DFT results

r²SCAN run on EuRu2As2, (101) film, about 8 Å thick, with P for the outermost As finished: net moment = 1.48 μB per atom
PBEsol run on Mg4In5Ga, (001) film, about 14 Å thick (on the ordered crystal's own axes) finished: computed band gap = 0.00 eV
PBEsol run on Ga5AlPSb5 in P1, neutral Al-on-Sb antisite (site 3 of 5), 24-atom supercell, referenced to the pure elements finished: defect formation energy = 1.60 eV
PBEsol run on Sc5S2(100) surface in C2/c, 14.5-Å-thick slab finished: surface energy = 1.47 J/m²
WC run on MgCd3Zn2O6 in Pm, Al replacing Zn (site 1 of 2), substitution level 1/4 (remark: doubtful: it includes the strain energy of another functional's geometry) finished: substitution energy = -3.05 eV
r²SCAN run on CaRuSn, (100) film, about 9 Å thick (on the ordered crystal's own axes), with Y for the outermost Ca finished: density of states within about 0.2 eV of the Fermi level = 0.683 states/eV per atom
PBEsol+U run on Zr2O, (010) film, about 8 Å thick, with Sn for the outermost Zr finished: density of states within about 0.2 eV of the Fermi level = 0.494 states/eV per atom
PET-OMat-S (machine-learned potential) run on Sr2Ir5Ge4 in Fmmm, neutral Ir vacancy (site 1 of 3), 33-atom supercell, referenced to the pure elements finished: defect formation energy = 1.31 eV
PBEsol run on Sn2STe in Pmc21, Cl substituting for Te, 1 in 8 finished: substitution energy = -0.48 eV
HSEsol run on SrZn2Sn2(100) surface in P2_1/m, 14.0-Å-thick slab (remark: doubtful) finished: density of states within about 0.2 eV of the Fermi level = 0.216 states/eV per atom
r²SCAN run on Hf3FePt12 in P4/mmm, Zr replacing Hf (site 1 of 2), substitution level 1/6 finished: density of states within about 0.4 eV of the Fermi level = 0.388 states/eV per atom, spin polarisation near the Fermi level = -24.64 %, net spin moment of the cell = 10.25 μB, largest spin moment on one atom = 3.707 μB
r²SCAN run on La2CoPtGe4(010) surface in Amm2, 6.4-Å-thick slab finished: density of states within about 0.2 eV of the Fermi level = 0.949 states/eV per atom